formula & space group & system & method & remark & result \\
\hline
HfO2 & Pca21 & La on Hf's site next to Ta on Hf's site, charge +1, spin 1/2, about C1 symmetry, nucleus: O with 3 Hf at 2.03 to 2.15 Å, 4.54 Å from the atom with the most spin & r²SCAN on HSE06 geometries & a lower, rearranged state exists; the electron may be partly the host's own; in a test radical the isotropic part was over 25% off the all-electron value & Fermi contact hyperfine coupling a_iso of ¹⁷O -4.67 MHz; anisotropic part b of the ¹⁷O hyperfine interaction (A∥ = a_iso + 2b) -5.10 MHz \\
reaction chd* → cyclo[CH2CHCHCHCHCH]* + H* on Ru(0001) precovered with 1.9 chd per nm² & - & 1.59 nm² cell, chd: 1,3-cyclohexadiene & harmonic transition-state theory on optB88-vdW//rev-vdW-DF2 & the same calculation in rev-vdW-DF2 missed its lab check on clean surfaces' barriers; any barrier to entering the layer is left out; may be too fast, as any rise to the separated fragments isn't counted & log10(sr) at 300 °C, with sr the reactive sticking coefficient without blocking by the layer 0.0 \\